Calculated properties

r2SCAN+rVV10 run on rhombohedral CaMgC2O6(10-14) grown on hexagonal aluminum nitride (10-10) finished: interfacial work of separation = 1.80 J/m2, shortest nearest-neighbor distance across the interface = 1.82 Å, interface dipole potential = -0.62 eV
r2SCAN+rVV10 run on tetragonal copper gallium diselenide (103) grown on trigonal BaMg2P2(10-11) finished: interfacial work of separation = 0.70 J/m2, shortest nearest-neighbor distance across the interface = 2.23 Å, interface dipole potential = 0.81 eV
r2SCAN+rVV10 run on rhombohedral PdCoO2(0001) grown on hexagonal AuSn(0001) finished: interfacial work of separation = 3.38 J/m2, shortest nearest-neighbor distance across the interface = 2.56 Å, work function difference (PdCoO2 minus AuSn) = -0.19 eV
r2SCAN+rVV10 run on monoclinic zinc diarsenide (100) grown on PbFCl-type lanthanum fluorosulfide (101) finished: interfacial work of separation = 0.48 J/m2, shortest nearest-neighbor distance across the interface = 2.55 Å, interface dipole potential = 0.17 eV
r2SCAN+rVV10 run on P4/nmm Bi2OS2(001) on I-4 ZnAl2Se4(100) finished: interfacial work of separation = 0.20 J/m2, shortest nearest-neighbor distance across the interface = 2.35 Å, interface dipole potential = -0.77 eV
r2SCAN+rVV10 run on rhombohedral gallium oxide (0001) grown on α-SeO2(100) finished: interfacial work of separation = 0.44 J/m2, shortest nearest-neighbor distance across the interface = 1.99 Å, interface dipole potential = 1.44 eV
r2SCAN+rVV10 run on orthorhombic cadmium diphosphide (100) grown on palmierite-type Ba3P2O8(01-15) finished: interfacial work of separation = 0.70 J/m2, shortest nearest-neighbor distance across the interface = 2.25 Å, interface dipole potential = 0.77 eV
r2SCAN+rVV10 run on orthorhombic titanium digermanide (010) grown on tetragonal gold(I) iodide (001) (remark: this method failed a lab check: work of separation) finished: interfacial work of separation = 0.31 J/m2
r2SCAN+rVV10 run on orthorhombic titanium monosilicide (001) grown on β-Zr2N2S(10-10) (remark: this method failed a lab check: work of separation) finished: interfacial work of separation = 1.55 J/m2
r2SCAN+rVV10 run on trigonal tantalum hemicarbide (01-11) grown on chalcopyrite silver gallium telluride (103) (remark: this method failed a lab check: work of separation) finished: interfacial work of separation = 1.80 J/m2
r2SCAN+rVV10 run on cubic zinc telluride (110) grown on tetragonal InGaAs2(112) [zincblende (110)], coincidence cell 2 finished: interfacial work of separation = 1.15 J/m2, distance between the closest film and substrate atoms = 2.41 Å, interface dipole energy = 0.03 eV
r2SCAN+rVV10 run on Au(001) on TaSi2(11−21) (C40 structure) finished: interfacial work of separation = 2.87 J/m2, W_adh (upper limit 2 × metal surface energy) = 2.79 J/m2, contact angle θ = 0 deg, interfacial distance = 1.90 Å
r2SCAN+rVV10 run on α-V3S(100) grown on hexagonal tungsten mononitride (10-10) finished: interfacial work of separation = 3.37 J/m2, shortest nearest-neighbor distance across the interface = 2.00 Å, work function difference (V3S minus WN) = -1.45 eV
r2SCAN+rVV10 run on Pu2C3-type yttrium sesquicarbide (110) grown on tetragonal barium trisulfide (001) (remark: this method failed a lab check: work of separation) finished: interfacial work of separation = 3.38 J/m2
r2SCAN+rVV10 run on magnesium(0001) bonded to VSi-terminated trivanadium silicide (001) finished: interfacial work of separation = 2.38 J/m2, W_adh (upper limit 2 × metal surface energy) = 1.33 J/m2, contact angle θ = 0 deg, interfacial distance = 2.27 Å
r2SCAN+rVV10 run on orthorhombic PtGeSe(010) grown on cubic NbRuSb(100) finished: interfacial work of separation = 2.38 J/m2, shortest nearest-neighbor distance across the interface = 2.60 Å, interface dipole potential = 1.29 eV
r2SCAN+rVV10 run on orthorhombic molybdenum trioxide (100) grown on cubic lanthanum aluminate (110) finished: interfacial work of separation = 0.40 J/m2, shortest nearest-neighbor distance across the interface = 2.68 Å, interface dipole potential = 0.40 eV
r2SCAN+rVV10 run on t-HfO2(100) grown on half-Heusler DyNiSb(110) finished: interfacial work of separation = 1.99 J/m2, shortest nearest-neighbor distance across the interface = 2.07 Å, interface dipole potential = -1.36 eV
r2SCAN+rVV10 run on R-3c LaAlO3(11-20) on P2/c ScNbO4(110) finished: interfacial work of separation = 1.97 J/m2, shortest nearest-neighbor distance across the interface = 1.88 Å, interface dipole potential = 0.36 eV
r2SCAN+rVV10 run on cubic aluminum phosphide (110) grown on cubic aluminum arsenide (110) finished: interfacial work of separation = 2.11 J/m2, distance between the closest film and substrate atoms = 2.38 Å, interface dipole energy = 0.01 eV
r2SCAN+rVV10 run on tantalum nitride (10-10) (P-6m2) grown on chalcopyrite-type zinc tin antimonide (100) (remark: this method failed a lab check: work of separation) finished: interfacial work of separation = 0.28 J/m2
r2SCAN+rVV10 run on thallium(0001) bonded to N-terminated ε-TaN-structured tantalum nitride (11−21) finished: interfacial work of separation = 1.15 J/m2, W_adh (upper limit 2 × metal surface energy) = 0.94 J/m2, contact angle θ = 0 deg, interfacial distance = 2.04 Å
r2SCAN+rVV10 run on rhombohedral alumina(01-12) grown on tetragonal magnesium fluoride (100) finished: interfacial work of separation = 1.78 J/m2, shortest nearest-neighbor distance across the interface = 1.77 Å, interface dipole potential = -0.84 eV
r2SCAN+rVV10 run on cubic lanthanum hexaboride (111) grown on trigonal zirconium disulfide (0001) (remark: this method failed a lab check: work of separation) finished: interfacial work of separation = 0.55 J/m2
r2SCAN+rVV10 run on Cu(111) on HfO2(001) (tetragonal zirconia structure) (remark: this method failed a lab check: a work of adhesion's change between two substrates) finished: interfacial work of separation = 0.85 J/m2, W_adh (upper limit 2 × metal surface energy) = 0.85 J/m2, contact angle θ = 123 deg
r2SCAN+rVV10 run on hexagonal tantalum diboride (10-11) grown on tetragonal TiAlN2(001) [rock salt (100)] finished: interfacial work of separation = 2.65 J/m2, shortest nearest-neighbor distance across the interface = 2.23 Å, work function difference (TaB2 minus TiAlN2) = 2.87 eV
r2SCAN+rVV10 run on R-3c AlF3(0001) on R-3m RbSmSe2(10-14) finished: interfacial work of separation = 0.79 J/m2, shortest nearest-neighbor distance across the interface = 2.32 Å, interface dipole potential = 2.99 eV
r2SCAN+rVV10 run on body-centered tetragonal protactinium(110) grown on orthorhombic zirconium monosilicide (010) finished: interfacial work of separation = 3.31 J/m2, shortest nearest-neighbor distance across the interface = 2.83 Å, work function difference (Pa minus ZrSi) = -0.81 eV
r2SCAN+rVV10 run on nickel monoaluminide (110) bonded to pentatitanium trisilicide (10−10) finished: interfacial work of separation = 4.12 J/m2, W_adh (upper limit 2 × metal surface energy) = 4.00 J/m2, contact angle θ = 0 deg, interfacial distance = 1.73 Å
r2SCAN+rVV10 run on pyrochlore bismuth iridate (100) grown on K2NiF4-type Ba2ZrS4(001) (remark: this method failed a lab check: work of separation) finished: interfacial work of separation = 1.00 J/m2
r2SCAN+rVV10 run on Fd-3m LaMg2(100) on P-6m2 WC(10-10) finished: interfacial work of separation = 3.26 J/m2, shortest nearest-neighbor distance across the interface = 2.26 Å, work function difference (LaMg2 minus WC) = -2.62 eV
r2SCAN+rVV10 run on Ru(0001) on NiSi(111) (MnP structure) (remark: this method failed its lab check) finished: interfacial work of separation = 4.63 J/m2, W_adh (upper limit 2 × metal surface energy) = 4.63 J/m2, contact angle θ = 65 deg